DFT results

At the r2SCAN level, rhombohedral Pd3CuAu2In6 (space group No. 148) shows a density of states within about 0.4 eV of the Fermi level of 0.400 states/eV per atom.
According to M08-SO, cubic Ca2Sn (dicalcium stannide) (space group No. 225) (on the lattice of Ca2Ge) has a calculated band gap of 2.7 eV. Measurements on unstrained Ca2Sn (Pnma) find a band gap of 0.9 eV (298 K, from conductivity slope or optical absorption edge, not stated which).